Computed values

Crystal & Space group & System & Functional & Result & experiment \\
\hline
Te2SeSO8 & Cm, no. 8 & - & r²SCAN & lattice parameter a 13.06 Å; cell length b 6.665 Å; calculated density 4.448 g/cm3; average distance from each atom to its closest neighbor 1.717 Å; lattice parameter β (conventional cell) 108.3 degrees; mean Te–neighbor distance (5 nearest neighbors) 2.086 Å & - \\
Zr3S4Te2 & P-3m1, no. 164 & under an applied pressure of 1.5 GPa & r²SCAN+rVV10 & lattice parameter a 3.740 Å; unit-cell edge length c 18.13 Å; calculated density 4.969 g/cm3; average distance from each atom to its closest neighbor 2.630 Å; minimum first-shell distance around Te 2.894 Å; longest center-to-vertex distance in the Te coordination polyhedron 2.894 Å & - \\
NiZrO3 & R-3, no. 148 & - & HSE & lattice parameter a 5.316 Å; unit-cell edge length c 13.95 Å; calculated density 5.774 g/cm3; average distance from each atom to its closest neighbor 2.037 Å; minimum first-shell distance around O 2.020 Å; longest center-to-vertex distance in the O coordination polyhedron 2.195 Å & - \\
AlGa3P2As2 & P3m1, no. 156 & under an applied pressure of 4 GPa & r²SCAN & lattice parameter a 3.863 Å; unit-cell edge length c 12.75 Å; calculated density 4.516 g/cm3; average distance from each atom to its closest neighbor 2.360 Å & - \\
MgHgTe2 & I-42d, no. 122 & under an applied pressure of 3 GPa & r²SCAN & lattice parameter a 6.351 Å; unit-cell edge length c 12.84 Å; calculated density 6.158 g/cm3; average distance from each atom to its closest neighbor 2.744 Å; minimum first-shell distance around Hg 2.792 Å; longest center-to-vertex distance in the Hg coordination polyhedron 2.792 Å & - \\
Cu3Au-type Pd3Sn & - & under biaxial strain of +1.5% in the (111) plane & r²SCAN & lattice parameter a 4.023 Å; calculated density 11.17 g/cm3; average distance from each atom to its closest neighbor 2.818 Å; minimum first-shell distance around Sn 2.818 Å; longest center-to-vertex distance in the Sn coordination polyhedron 2.872 Å; out-of-plane strain normal to (111) -1.343 % & unstrained Pd3Sn (ordered Cu3Au type, Pm-3m): a = 3.978 Å \\
Ti2NbRuAl4 & Pmmm & - & r²SCAN & lattice parameter a 3.939 Å; cell length b 3.970 Å; unit-cell edge length c 7.921 Å; calculated density 5.331 g/cm3; average distance from each atom to its closest neighbor 2.728 Å & - \\
Ga3AsSb2 & P3m1, no. 156 & - & r²SCAN & lattice parameter a 4.233 Å; unit-cell edge length c 10.37 Å; calculated density 5.445 g/cm3; average distance from each atom to its closest neighbor 2.553 Å & - \\